First-principles data

## clean (111) surface of copper, surface Cu atom (bonded to 9 Cu, and to Cl and Mo of the adsorbate; 0.1 Å above the adsorbate-free surface's top heavy atom) beside the adsorbed product of the step MoOCl4 → MoOCl3* + Cl*, adsorption density 1.14 nm⁻²
r²SCAN on r²SCAN+rVV10 geometries results
remark: may be in another magnetic state; the product may have lower forms
ground-state Bader charge of Cu: 0.10 e
Bader charge of Cu with the core hole (hole charge included): 0.59 e